- AlN (aluminium nitride), Zn incorporated on the Al sublattice neighboring a vacant Al site (Zn_Al–Va_Al), charge -1, spin 3/2, about Cs symmetry, nucleus: Al with 4 N at 1.87 to 1.89 Å, 3.75 Å from the atom with the most spin, mean of 2 alike: HSE06 hybrid DFT (remark: the isotropic part lacks core polarization) isotropic component of the aluminum-27 hyperfine interaction -8.86 MHz, axial part b of the aluminum-27 hyperfine interaction (A∥ = A_iso + 2b) 0.36 MHz